First-principles data

Compound	Symmetry	Method	Result
tetragonal Ba₂Ca₂Bi₂Se	I4/mmm, No. 139	r2SCAN+rVV10 shifted to the HSE06 gap	refractive index at 589 nm (across c) 3.83; refractive index at 589 nm (along c) 3.93
Sr3MgGeN4	Pnna	r2SCAN shifted to the HSE06 gap	refractive index at 589 nm (along a) 2.37; refractive index at 589 nm (along b) 2.38; refractive index at 589 nm (along c) 2.35
tetragonal CaMn₂P₂	I4/mmm, No. 139	r2SCAN shifted to the HSE06 gap	refractive index at 589 nm (across c) 3.86; refractive index at 589 nm (along c) 4.02
InVTe3	P21/m	r2SCAN+rVV10 shifted to the HSE06 gap	refractive index at 589 nm (nearly perpendicular to the ab plane) 3.54; refractive index at 589 nm (along b) 3.65; refractive index at 589 nm (at 9° from a) 4.15